| Formula | Space group | Theory | Remark | E_form [eV per atom] |
|---|---|---|---|---|
| Al2Au2Y | I4/mmm, tetragonal | PBEsol+SOC | - | -0.77 |
| Hf2Rh3 | I4/mmm, tetragonal | RPA@r2SCAN | doubtful: it includes the strain energy of another functional's geometry | -0.79 |
| SSe3Sr6Te2 | C2/m, monoclinic | PBEsol | - | -1.95 |
| VS2 (vanadium disulfide) | Fmm2, orthorhombic | rev-vdW-DF2 | - | -1.04 |
| NiRhTi5V | Pmm2, orthorhombic | r2SCAN | - | -0.30 |
| Al5CuTi4 | P4/mmm, tetragonal | PET-MAD-S 1.6 (machine-learned potential) | - | -0.42 |
| Al3Ba7O2 | Cmmm, orthorhombic | r2SCAN | - | -1.02 |
| BiCsGeI6 | P-31c, trigonal | MACE-MPA-0 (machine-learned potential) | - | -0.85 |
| ordered Hf0.2Ti0.8Se2 | P-3m1, trigonal | HSE06+D3(BJ) | doubtful: it includes the strain energy of another functional's geometry | -1.31 |
| La2SbSe | Imma | PBEsol | - | -1.63 |
| CoFeMn2 | Imm2, orthorhombic | RPA@PBEsol | doubtful: it includes the strain energy of another functional's geometry | 0.10 |
| BaGePRu2 | I4mm, tetragonal | RPA@r2SCAN | - | -0.69 |
| RbAg3Br6 | Cmmm | PBEsol | - | -0.68 |
| Cd2Pb5Se2Te5 | R3m, rhombohedral | MACE-MPA-0 (machine-learned potential) | - | -0.43 |
| BiGaO3 | P4mm, tetragonal | MACE-MPA-0+D3(BJ) (machine-learned potential) | - | -1.78 |
| AgLiMoO4 | I-4, tetragonal | mBEEF | - | -1.91 |